Calculated properties

zircon-type HfSiO4, lanthanum-boron pair (LaHf–BSi), ground-state configuration in each charge state by DD-r2SCAN (remark: not checked against measurements) → ε(−1/0) − Ev 2.20 eV, pressure dependence of the (0/-1) level above EV, d(ET − EV)/dP -7 meV/GPa, rate of change with pressure of EC − ET for the (0/-1) level 31 meV/GPa
MgSiO3 (amorphous), one He atom, at one cell's bottleneck, in a ring of 2 Mg, 3 Si and 5 O atoms, centred 1.75 Å from the nearest atom of the undisturbed glass, closest contact He to O 2.10 Å, at the transition state by r2SCAN+rVV10 (remark: a learned potential made the glass) → net atomic charge on He (Bader) -0.05 e, displacement of the most displaced atom of the amorphous host 0.37 Å, ΔE_strain of the amorphous host 0.26 eV
[Co(C9H6NO)(H2O)4]⁺(aq), octahedral, quartet, ligand bound by 1 phenolic O and 1 ring N; ligand, in any protonation state: 8-hydroxyquinolinate by ωB97M-V/SMD//B3LYP-D4 with no outer waters → Co IAO atomic charge 1.40 e, intrinsic atomic orbital charge on the 8-hydroxyquinolinate ligand -0.73 e, mean IAO charge of the aqua ligands 0.08 e, IAO charge on the most positive H 0.432 e, spin population at the Co center 2.78
the gas-phase dissociative electron attachment e⁻ + In(OH)(Me-amd)2 → In(OH)(Me-amd)⁻ + Me-amd, Me-amd: N,N'-dimethylacetamidinato by ωB97M-V//ωB97X-D3(BJ) (remark: not checked against measurements) → thermochemical reaction threshold ΔE(0 K) 1.53 eV